Computed values

1. SnGe₄Si₇ [#156]: GFN1-xTB (tight binding) volume per atom 23 Å3/atom
2. Pb₂Hg₃S₂Te₃ [#8]: MACE-MPA-0 (machine-learned potential) volume per atom 36 Å3/atom
3. Nb₇Ta₃ [#12]: hybrid DFT (HSE06) volume per atom 18 Å3/atom
4. HgBrI [#36], at 4 GPa: DFT-LDA volume per atom 27 Å3/atom